Mg diffusion along the Σ19 (331)[1-10] symmetric tilt grain boundary in fcc Al; DFT-PBEsol (remark: the same calculation in r2SCAN missed its lab check; may depend on the cell's width); change in diffusion activation energy from bulk to boundary (direction of lowest activation energy) -0.34 eV; Q_gb,min − Q_bulk + E_seg -0.56 eV